Calculated properties

Task: estimate the DFT-HSE06 result for chromium tungsten molybdenum oxide (Cr2WMo2O12) (Pbcn).
Answer: theoretical electronic band gap 4.30 eV

Task: estimate the DFT-HSE06 result for potassium copper molybdenum sulfide (K3Cu3Mo2S7) (P21).
Answer: theoretical electronic band gap 0.23 eV

Q: What does G0W0 with spin-orbit coupling give for ordered Cd0.25Zn0.75In0.5Al0.5AsS (Cmm2)?
A: The theoretical electronic band gap is 1.76 eV.

Q: What does DFT-HSE06 give for potassium tantalum tungsten oxide (KTaWO6) (Cc)?
A: The volume per atom is 14.7 Å³/atom.

Task: estimate the HSE06+D3 result for aluminum sulfide (Al2S3) (R-3c).
Answer: total magnetic moment per atom 0.00 μ_B/atom

Task: estimate the DFT-r2SCAN result for bismuth vanadium oxide (Bi2VO5) (I4mm).
Answer: volume per atom 14.1 Å³/atom

Q: What does DFT-r2SCAN give for a (112)-oriented surface of SrRhSn4 intermetallic (Cmcm)?
A: The work function φ is 3.86 eV.

Q: What does r2SCAN+rVV10 give for Ru2Ba5O9I2 (R-3m)?
A: The shear modulus is 25 GPa and the Young modulus is 60 GPa.

Q: What does DFT-r2SCAN give for Sn2In3Cu3Pt2Hf5 (Cm)?
A: The mass density is 11.21 g/cm^3, the energy relative to competing phases is 26 meV atom⁻¹ and the cohesive energy is 5.13 eV/atom.

Task: estimate the DFT-r2SCAN result for cesium rubidium lanthanum fluoride (Cs2RbLaF6) (P21/c).
Answer: mass density 4.18 g/cm^3 and cohesive energy 4.65 eV/atom

Q: What does r2SCAN+rVV10 give for FeNiGa6 intermetallic (Pmn21)?
A: The total magnetic moment per atom is 0.00 μ_B/atom.

Task: estimate the DFT-HSE06 result for GaGeS2 (P-3m1).
Answer: theoretical min. direct gap 1.13 eV and theoretical SOC-corrected band gap 0.74 eV

Task: estimate the DFT-r2SCAN result for SnRh4Co4Mn4Sb3 (Cmmm).
Answer: maximum atomic magnetic moment μ_max 3.84 Bohr magnetons, saturation magnetization 1.15 T, magnitude of the spin polarisation of the Fermi-level density of states 97 % and energy by which FM order is favored over the best competing order 110 meV per magnetic atom

Task: estimate the r2SCAN+rVV10 result for Cs6C32Te9 (Imm2).
Answer: E_f -0.25 eV/atom

Q: What does DFT-r2SCAN give for the (112) surface of Co5Ni2Pt5 (P4/mmm)?
A: The surface energy is 1.99 J/m².

Task: estimate the HSE06 with spin-orbit coupling where it matters, over all directions result for scheelite-type YAsO4 (I41/a).
Answer: electron effective mass m* 0.49 m_e